According to WC, cubic SrF2 (Fm-3m) has an energy of formation of -4.15 eV per atom. Experiment gives it a formation enthalpy of -289 kcal/mol (298 K).
At the PET-OMat-S+D3(BJ) (machine-learned potential) level, MgCd3Hg2Zn2Te8 (No. 5) shows a bulk modulus of 41 GPa.